Computed values

compound & system & method & remark & Gibbs energy change ΔG for forming the prereaction complex from the separated reactants at 25 °C [kJ mol⁻¹] & ΔG‡(TS1) relative to separated reactants (Si–F formation + 2 H transfers, 25 °C) [kJ mol⁻¹] & Gibbs free energy of the first intermediate (adduct) relative to the separated reactants at 25 °C [kJ mol⁻¹] & relative free energy of the bond-cleaved second intermediate bearing a new group on its center (25 °C, sum of isolated reactants set to zero) [kJ mol⁻¹] & Gibbs free energy of TS3 (2 H transfers) relative to the separated reactants at 25 °C [kJ mol⁻¹] & relative Gibbs energy of the post-reaction complex (25 °C, separated reactants as zero) [kJ mol⁻¹] \\
\hline
the aqueous cleavage of the Si-Si bond of SiH-Si at a corner of a ten-atom cage cut from silicon and capped with H, as on a (111) face (a cluster model of silicon) by HF2⁻ with NH4⁺ & 3 further explicit waters, etchant at 1 mol/L, its parts already together, associative path & ωB97M-V/SMD//B3LYP-D4 & this method missed its lab check & 29.8 & 76.7 & 68.6 & 104.2 & 112.6 & -41.6 \\